Simulation summary

## B20 RuGe(111) surface, terminated by 3 Ru, with 3 Ge beneath, from the bulk band edges
hybrid DFT (HSE06) results
EA: 4.00 eV

## MgSrBaAsP(021) surface (Cmc21), terminated by a half-occupied layer of BaSrAs, with As beneath and, on the other side, terminated by a half-occupied layer of BaSrAs, with SrP beneath
r2SCAN+rVV10 results
average surface energy: 0.94 J/m2
mean tensile surface stress τ (in-plane average): 0.1 N/m

## Cd0.35Zn0.65SnAs2 (I-42d), random alloy
r2SCAN+rVV10 results
alloy mixing energy E_mix: 5.8 meV atom⁻¹
alloy interaction parameter: 0.103 eV per shared site
crystallographic density D_x: 5.60 g cm⁻³
excess volume relative to Vegard's law: 0.0 %

## InPd2La(10-10) surface (P63/mmc), terminated by a half-occupied layer of In, with LaPd2 beneath
DFT (r2SCAN) results
In surface-atom displacement along the outward normal, referenced to the slab center: -0.11 Å

## Be5Te3Se2 (I-4m2), Sb on Te's site, site 2c at 0 0.5 0.25
hybrid DFT (HSE06) results
remark: further charges may be stable
E(1-/0) - E_VBM: 0.62 eV
E_CBM - E(1-/0): 2.03 eV

## wurtzite BeO (P63mc), B on Be's site next to interstitial H
hybrid DFT (HSE06) results
remark: B_Be–H_i(-4) may not be converged
E(4-/2-) - E_VBM: 8.53 eV
E_CBM - E(4-/2-): 1.05 eV

## nickel disilicide (Fm-3m), V(Ni)-mediated Ge(Ni) diffusion, fluorite-type
DFT (r2SCAN) results
remark: In r2SCAN the search met a form with two or more host atoms on other elements' sites, 3.1 eV under the path's top
3D migration barrier: 3.33 eV
max. E_TS over solute jumps: 0.85 eV

## GeAt4O12 (P-1), interstitial H, in equilibrium with the phases into which the crystal would decompose
r2SCAN with HSE06 band edges results
formation energy with the Fermi level at midgap: 0.10 eV

## aluminum arsenide, Ag(i) diffusion, zinc-blende, 1+ charge state
hybrid DFT (HSE06) results
3D migration barrier: 0.34 eV

## AlICl6 (P21), Se on the Cl site, site 2a at 0.31 0.71 0.47
r2SCAN+rVV10 with HSE06 band edges results
remark: further charges may be stable
zero-phonon energy for electron capture at a centre of charge 0: 1.33 eV
relaxation energy for electron capture in charge state 0: 0.76 eV
average phonon energy ⟨ħω⟩ for electron trapping at a defect of charge 0: 29 meV
lower-bound Huang-Rhys factor for capture of an electron by the defect with charge 0: 25.9
classical electron capture barrier for charge state 0: 0.11 eV
luminescence band maximum for radiative capture of an electron by the defect with charge 0: 0.57 eV

## Ga2O3, Mn migration by the interstitial mechanism, β-phase, charge +2, unpaired electrons: 5
DFT (r2SCAN) results
remark: this method missed its lab check
ΔE_m ([0 1 0] direction): 0.61 eV

## rhombohedral LaAlO3 (R-3c), Ca on La's site next to N on O's site
hybrid DFT (HSE06) results
remark: the host may rearrange around Ca_La–N_O(0)
pair binding energy for neutral pair from neutral constituents (> 0 is attractive): 1.37 eV

## Al13Fe3(02-21) surface (R3c), Al-terminated, with FeAl2, Al and Fe beneath and, on the other side, Fe-terminated, with Al beneath
DFT (r2SCAN) results
average surface energy: 1.51 J/m2
mean tensile surface stress τ (in-plane average): 2.1 N/m

## Tc7U4Ge6(100) surface (Im-3m), terminated by a half-occupied layer of U4Tc2, with Ge beneath
DFT (r2SCAN) results
U surface-atom displacement along the outward normal, referenced to the slab center: -0.29 Å
Tc surface-atom displacement along the outward normal, referenced to the slab center: -0.09 Å

## MoNbCa2O6(100) surface (C2/m), Ca2O2-terminated, with 2 O beneath, from the bulk band edges
r2SCAN+U results
EA: 1.10 eV

## BaNO3Cl (Pnma), Dy on the Ba site, in equilibrium with the phases into which the crystal would decompose
r2SCAN with HSE06 band edges results
remark: further charges may be stable
formation energy at the VBM for charge state +1: 0.59 eV
formation energy at the VBM for charge state 0: 4.29 eV
formation energy at the VBM for charge state -1: 7.79 eV

## Ag2HgGeTe2Se2 (Fmm2), (001) surface, ending in half a plane of Ag over 2 Se and, on the other side, ending in half a plane of Ag over 2 Te
r2SCAN+rVV10 results
average surface energy: 0.36 J/m2
mean tensile surface stress τ (in-plane average): 0.2 N/m

## ZrCu2Te2S(20-1) surface (C2/m), TeS-terminated, with Zr beneath
DFT (r2SCAN) results
specific surface energy: 0.19 J/m2

## lead fluoride sulfate (C2/c), O monovacancy, site 8f at -0.01 0.26 0.61
DD-RSH-CAM results
remark: further charges may be stable
E(0/2+) - E_VBM: 2.82 eV
E_CBM - E(0/2+): 3.69 eV

## TiCaF5 (C2/c)
r2SCAN+U results
calculated bandgap: 2.07 eV

## Ag2Co3P4O14(001) surface (P-1), O-terminated, with Ag beneath
r2SCAN+U results
specific surface energy: 0.55 J/m2

## CoFeSrGe2(001) surface (I-4m2), terminated by a half-occupied layer of Sr, with Ge beneath
DFT (r2SCAN) results
half the trace of the surface stress tensor (tensile positive): 0.9 N/m

## Pt2BaP3 (P21/c)
DFT (r2SCAN) results
enthalpy of formation: -1.04 eV atom⁻¹

## Mg4Pd3Au (R-3m)
DFT (r2SCAN) results
shortest Mg–Pd distance: 2.72 Å
shortest Mg–Au distance: 2.77 Å